At the r2SCAN with independent particles and HSE06's gap, where absorption reaches 1 per μm level, GeSi₇ (P-43m) (gap: HSE06, wavelength: 589, thickness: 500) (remark: 1.92 eV above the gap) shows an E(α = 1 μm⁻¹) of 2.88 eV. At the r2SCAN level, tin(II) tungstate (SnWO₄) (Pna2₁) shows a crystal density of 7.36 g cm⁻³, an E_hull (compound itself excluded from the hull) of 2 meV atom⁻¹ and a cohesive energy of the solid of 5.79 eV/atom.